Computed values

PBEsol predicts that RbIn<sub>2</sub>TlSe<sub>4</sub> (P-6m2, no. 187) (-1% biaxial strain in the (10-10) plane) (remark: doubtful) has a low-frequency dielectric constant of 20. PBEsol predicts that AuGeAs (R3m, no. 160) (remark: doubtful) has a low-frequency dielectric constant of 15.